At the DFT (r2SCAN) level, monoclinic Y2Cr4Zn3C3 in C2/c shows an avg. Bader charge (Y) of 1.69 e, an avg. Bader charge (Cr) of 0.91 e, an avg. Bader charge (Zn) of -0.65 e and an avg. Bader charge (C) of -1.70 e.
According to DFT (r2SCAN), cubic Sc4NiGa12 in Im-3m has a Sc 3d PDOS per atom integrated over occupied states of 2.0, a centre of gravity of the occupied Sc 3d states with respect to the Fermi energy of -2.38 eV, a Ni 3d PDOS per atom integrated over occupied states of 8.9, a centre of gravity of the occupied Ni 3d states with respect to the Fermi energy of -2.70 eV, a Ga 4s PDOS per atom integrated over occupied states of 1.1 and a centre of gravity of the occupied Ga 4s states with respect to the Fermi energy of -6.73 eV.
At the r2SCAN+rVV10 level, orthorhombic C7H9NO3 in P2_12_12_1 shows a shortest C–H bond length of 1.08 angstrom, a shortest C–O bond length of 1.22 angstrom and a shortest O–N bond length of 1.23 angstrom.
According to DFT (r2SCAN), orthorhombic CuAsSe in Pnma has a ρλ along the worst axis of 361 ×10⁻¹⁶ Ω m².
At the r2SCAN+rVV10 level, monoclinic NpCl2F in Cm shows a b-axis hole effective mass of 32 m0.
According to DFT (r2SCAN), tetragonal FeCo4Al5 in P4/mmm has an avg. Bader charge (Fe) of -1.37 e, an avg. Bader charge (Co) of -2.07 e and an avg. Bader charge (Al) of 1.93 e.
At the DFT (r2SCAN) level, tetragonal LaNiSb in I4_1md shows a Sb 5s PDOS per atom integrated over occupied states of 1.5, a centre of gravity of the occupied Sb 5s states with respect to the Fermi energy of -9.71 eV, a Sb 5p PDOS per atom integrated over occupied states of 3.7 and a centre of gravity of the occupied Sb 5p states with respect to the Fermi energy of -3.03 eV.
At the DFT (r2SCAN) level, rhombohedral SrNbO3 in R-3c shows an unscreened intraband plasma energy of 4.69 eV, a first (lowest) plasmon energy of 2.22 eV, a spectral width of the transmission window above the plasmon of 2.75 eV, a plasmonic figure of merit −ε′/ε″ at 633 nm of 3.3, a solar absorptance of an opaque sample of 37 % and a visible light transmission (VLT) through a 10 nm film of 96 %.
At the DFT (r2SCAN) level, monoclinic AgPd3Se6 in P2_1/m shows an atomic volume of 22.3 Å3/atom.
At the hybrid DFT (HSE06) level, orthorhombic CrFe2CoP2 in Pmc2_1 shows a theoretical energy gap of 0.38 eV.
At the r2SCAN+U level, NaTlWF6 in P-31c shows a saturation magnetisation μ_0M_s of 0.14 T.
At the DFT (r2SCAN) level, trigonal FrZn2F6 in P-31m shows an ε″ (interband, 0.5 eV) of 4.9, an ε″ (interband, 0.75 eV) of 0.10, an ε″ (interband, 1 eV) of 1.1, an ε″ (interband, 1.25 eV) of 3.4, an ε″ (interband, 1.5 eV) of 3.1 and an ε″ (interband, 2 eV) of 1.6.
At the r2SCAN+rVV10 level, orthorhombic Tl2HgCl3F in Immm shows a ΔEf of -1.21 eV per atom.
According to r2SCAN+rVV10, monoclinic Cu2InTe3 in Cc has a partial DOS of Cu 3d states at EF per eV and Cu atom of 0.34, a partial DOS of In 5s states at EF per eV and In atom of 0.013, a partial DOS of In 5p states at EF per eV and In atom of 0.066, a partial DOS of Te 5s states at EF per eV and Te atom of 0.010 and a partial DOS of Te 5p states at EF per eV and Te atom of 0.51.
According to DFT (r2SCAN), rhombohedral NaCuF2 in R-3m has an ab-plane effective electron mass of 1.9 m0 and a conduction-band effective mass along c of 0.68 m0.
At the DFT (r2SCAN) level, monoclinic LiAuP2 in Cc shows an atomic volume of 17.9 Å3/atom.
According to DFT (r2SCAN), Gd4Hf3O12 in P-1 has a maximum sphere-projected spin moment of 6.84 Bohr magnetons.
According to DFT (r2SCAN), monoclinic Sr3Pd2Sn3 in C2/m has an average volume of strontium atoms by Bader partitioning of 20.7 Å³, an average volume of palladium atoms by Bader partitioning of 25.7 Å³ and an average volume of tin atoms by Bader partitioning of 37.5 Å³.
At the DFT (r2SCAN) level, cubic HfCoCuGa in F-43m shows an unsigned on-site spin magnetic moment (Co, w/ SOC) of 1.40 Bohr magnetons.
At the DFT (r2SCAN) level, Y2NiGa3 in Cm shows an absorption cross section per unit volume of a small sphere in water from 400 to 700 nm of 15 μm²/μm³ and an absorption cross section per unit volume of a small sphere in water from 700 to 1350 nm of 5.7 μm²/μm³.
At the r2SCAN+rVV10 level, rhombohedral Ni(ClO4)2 in R-3 shows a shear modulus of 24.3 GPa, a tensile modulus of 55.7 GPa, a ν of 0.14, a density of 3.16 g/cm3, a bulk modulus (K) of 23.4 GPa and a universal elastic anisotropy index of 0.87.
According to r2SCAN+U+rVV10, orthorhombic Ti2I3Br in Pmn2_1 has a ΔE_hull of 10 meV per atom, a density of 4.67 g/cm3 and an energy of formation including the spin-orbit interaction of -1.106 eV per atom.
At the DFT (r2SCAN) level, monoclinic Ca7TaSi2N9 in P2_1/m shows an average volume of calcium atoms by Bader partitioning of 12.5 Å³, an average volume of tantalum atoms by Bader partitioning of 11.9 Å³, an average volume of silicon atoms by Bader partitioning of 3.4 Å³ and an average volume of nitrogen atoms by Bader partitioning of 17.8 Å³.
According to DFT (r2SCAN), Ca2Rh3IrP4 in P-4m2 has a Rh 4d PDOS per atom integrated over occupied states of 8.3, a centre of gravity of the occupied Rh 4d states with respect to the Fermi energy of -3.55 eV, an Ir 5d PDOS per atom integrated over occupied states of 8.0, a centre of gravity of the occupied Ir 5d states with respect to the Fermi energy of -3.69 eV, a P 3p PDOS per atom integrated over occupied states of 3.7 and a centre of gravity of the occupied P 3p states with respect to the Fermi energy of -4.82 eV.